| formula | space group | theory | result | lab value |
|---|---|---|---|---|
| NiAs-type MgTe | P63/mmc | DFT-PBE | ρ_calc 4.732 g/cm^3; mean nearest-neighbour (NN) spacing 2.987 Å; lattice parameter along the a axis 4.232 Å; length of lattice vector c 6.875 Å; minimum nearest-neighbour distance for Mg 2.987 Å | MgTe (hexagonal, P63mc): density = 3.86 g/cm³ |
| L12 Ni3Ge | Pm-3m, cubic | DFT-PBE | ρ_calc 9.023 g/cm^3; mean nearest-neighbour (NN) spacing 2.529 Å; lattice parameter along the a axis 3.577 Å; ⟨d⟩ from the Ni site to its 12 NNs 2.529 Å | a = 3.57 Å (ordered Cu3Au type) |
| tetragonal AlInCuTi | P4mm, tetragonal | DFT-PBE | ρ_calc 6.368 g/cm^3; mean nearest-neighbour (NN) spacing 2.696 Å; lattice parameter along the a axis 2.996 Å; length of lattice vector c 7.357 Å; ⟨d⟩ from the Ti site to its 13 NNs 2.963 Å | - |
| ZnSiO3 | Ibam | DFT-PBEsol | ρ_calc 3.320 g/cm^3; mean nearest-neighbour (NN) spacing 1.697 Å; lattice parameter along the a axis 9.375 Å; lattice parameter b 10.95 Å; length of lattice vector c 5.514 Å; minimum nearest-neighbour distance for Zn 1.937 Å | ZnSiO3 (ilmenite, R-3): density = 5.253 g/cm³ (X-ray density, powder X-ray diffraction) |